Computed values

CHNH adsorbed on Al/Ni-terminated NiAl(110) was studied in rev-vdW-DF2, where its smallest bond length between C of the adsorbate and Ni of the surface equals 1.96 Å, its smallest bond length between C of the adsorbate and Al of the surface equals 2.25 Å, its smallest bond length between N of the adsorbate and Al of the surface equals 1.92 Å, its smallest bond length between N of the adsorbate and Ni of the surface equals 2.03 Å, its length of the C–H bond in the adsorbed state equals 1.11 Å and its length of the C–N bond in the adsorbed state equals 1.39 Å.
One Ne atom in amorphous Si28B6P4O75 (BPSG, 3 B : 2 P : 14 Si) (min.-energy site, 1 cell, d(center–nearest atom) = 3.09 Å in pristine glass, min. contact d(Ne···O) = 3.09 Å) was studied in r²SCAN on r²SCAN+rVV10 geometries (remark: not checked against measurements; the glass is a bond-switching model), where its incorporation energy relative to the isolated gas species (negative if bound) equals -0.06 eV.
An O atom (bonded to 2 In and 2 Ga; 3.80 Å from the defect) at interstitial H (charge +1; as a hydroxyl; nearest metals Zn at 2.4 Å, Zn at 2.5 Å, Zn at 2.6 Å, Ga at 2.6 Å and In at 2.6 Å) in amorphous InGaZnO4 (cooled at 270 K/ps) was studied in r2SCAN (remark: such values missed their lab check; a learned potential made the glass), where its oxygen-17 quadrupolar coupling C_Q equals 3.24 MHz and its EFG asymmetry parameter η equals 0.27.
an O vacancy in amorphous In-Ga-Zn oxide (In:Ga:Zn = 2:3:1) (mean over samples) was studied in HSE06 (relaxed in HSE06) + transition-state theory with r²SCAN prefactors (remark: a learned potential made the glass; not checked against measurements), where its lg(D / cm² s⁻¹) at 100 °C for q = +2 equals -22.0, its lg(D / cm² s⁻¹) at 200 °C for q = +2 equals -17.7, its lg(D / cm² s⁻¹) at 300 °C for q = +2 equals -14.8 and its lg(D / cm² s⁻¹) at 400 °C for q = +2 equals -12.8.
Within rev-vdW-DF2, CH3CH(CH3)NCCH3(ads) → CH3C(CH3)NCCH3(ads) + H(ads) on Al-terminated θ-phase CuAl2(001) (remark: this method missed its lab check) is found to have an E_a from the adsorbed reactant of 0.83 eV.
Within r²SCAN+rVV10, a free-standing (10-10) film of 6 cation layers cut from wurtzite (P63mc) AlN (2×1 cell, with 3 HF taken up on each face per 31 Å² cell) (remark: not checked against measurements) is found to have a surface stress component parallel to the 6.20 Å lattice vector (positive = tensile) of -0.63 N/m, a surface stress τ transverse to the 6.20 Å unit-cell edge (τ > 0 tensile) of -1.42 N/m and a magnitude of the shear component of the surface stress along the 6.20 Å axis of 0.00 N/m.
Within RPBE//rev-vdW-DF2, the reaction Ir(EtCp)(chd)* → Ir(cyclo[C(CHCH3)CHCHCHCH])(chd)* + H* on Ir(111) precovered with 7.4 O per nm² (1.61 nm² cell, chd: 1,3-cyclohexadiene) (remark: the barrier may be too high, as the path starts above the reactants' lowest state; it binds differently on the clean surface) is found to have a change in transition-state energy from the clean surface, with both energies relative to the gas of 0.54 eV.
The reaction [C6H13S]* + HfCl4 → Cl* + [C6H13S]HfCl3 at a full inhibitor layer of hexanethiol (bound by HexSH + OH* → C6H13S* + H2O; 4.2 per nm²), less one molecule per cell, on a-HfO2 (6.7 OH/nm²) (1.19 nm² surface unit cell, gas-phase pressure of 10 Pa) was studied in transition-state theory on r²SCAN+rVV10 (remark: not checked against measurements; a lower path may exist; from a constrained structure, not a true saddle; one patch of a glass that a learned potential made; the products lie above the transition state; the top may be a constrained point on the way into the layer; with estimated vibrations), where its log10(A / s⁻¹) for the reaction from the adsorbed state at 250 °C equals 13.5 and its log10(k/s⁻¹) from the adsorbed state at 250 °C equals -0.5.
the gas-phase ion-pair formation e⁻ + RhCp(C2H4)(CO) → RhCp(CO)⁻ + C2H4⁺ + e⁻ was studied in ωB97M-V//ωB97X-D3(BJ) (remark: not checked against measurements), where its thermodynamic energy threshold E_thr at 0 K equals 10.68 eV.
Within RPBE//rev-vdW-DF2, the step from cyclo[C(CHCH2)CHCHCHCH]* and O* (initial state) to cyclo[C(CHCH)CHCHCHCH]* and OH* (final state) on the Rh(111) facet is found to have an E_a relative to separately adsorbed reactants of 1.64 eV.
Within r²SCAN+rVV10, the removal of one surface atom as SiF4(g) on rearranged NH2/NH-terminated amorphous Si3N4 after replacement of 3.4 NH2/nm² with F (1.16 nm² supercell) (remark: not checked against measurements; an upper bound; one patch of a glass that a learned potential made) is found to have an energy cost of removal at the easiest site found, with any ligands abstracted from the surface of 10.63 eV.
SiF3N(CH3)2(ads) → N(CH3)2(ads) + SiF3(ads) on NbSi2(10-12) with Si termination was studied in harmonic transition-state theory on optB88-vdW//rev-vdW-DF2 (remark: the same calculation in rev-vdW-DF2 missed its lab check on barriers; DFT didn't follow the whole path), where its 200 °C forward rate constant, log10(k/s⁻¹) equals 5.1, its 300 °C forward rate constant, log10(k/s⁻¹) equals 6.2, its 400 °C forward rate constant, log10(k/s⁻¹) equals 7.0, its log10 of the backward rate constant in site⁻¹ s⁻¹ at 300 °C and unit coverages equals 1.0 and its reactive sticking coefficient at 300 °C (log10) equals -5.8.